{"compound": "Ta2NbPt", "space_group": "Fm-3m, No. 225", "method": "DFT-r2SCAN", "volume [Å³/atom]": 17}
{"compound": "Mg3Nb2O8", "space_group": "C2/m, No. 12", "system": "-4.5% uniaxial strain parallel to [001]", "method": "DFT-PBEsol", "volume [Å³/atom]": 12}
{"compound": "SrZrN2", "space_group": "P4/nmm, No. 129", "method": "DFT-r2SCAN", "volume [Å³/atom]": 17}
{"compound": "ordered Hf0.5Zr0.5GeO4", "space_group": "Cm, No. 8", "system": "at p = 10 GPa", "method": "r2SCANh+SOC", "volume [Å³/atom]": 12}